First-principles data

According to PET-MAD-S 1.6 (machine-learned potential), Al₁₂As₉SbP₂ [Pm, monoclinic] has a Voigt–Reuss–Hill shear modulus of 39.79 GPa, a modulus of elasticity (Hill average) of 99.75 GPa, a highest Gamma-point phonon wavenumber of the calculated cell of 404.1 cm⁻¹ and a mixing enthalpy with respect to Pmm2 Al₄As₃Sb and Pmm2 Al₄As₃P of 5.552 meV per atom.